Simulation summary

monoclinic hafnium(IV) oxide (space group P2₁/c, no. 14), Ag_Hf, charge 0, spin 1/2, about C1 symmetry, nucleus: Ag with 4 O at 1.94 to 2.01 Å, part of the defect, 3.0 Å from the atom with the most spin / HSE06 / net spin on the atom (in its Voronoi cell) 0.004 electrons / net d spin on the atom (in its PAW sphere) 0.004 electrons